DFT results

RuAl (Pm-3m) (in tension along [110], other stresses relaxed) was studied in r²SCAN (remark: run without spin, though a magnetic state lies lower at the highest stress; past the first instability in r2SCAN), where its Ru-Al bond length (most elongated bond of this type) under a tensile strain of 17.5% equals 2.865 Å, its Ru-Al bond length (most elongated bond of this type) under a tensile strain of 20% equals 2.910 Å, its Ru-Al bond length (most elongated bond of this type) under a tensile strain of 22.5% equals 2.955 Å, its Ru-Al bond length (most elongated bond of this type) under a tensile strain of 25% equals 3.000 Å, its Ru-Al bond length (most elongated bond of this type) under a tensile strain of 27.5% equals 3.046 Å and its Ru-Al bond length (most elongated bond of this type) under a tensile strain of 30% equals 3.091 Å.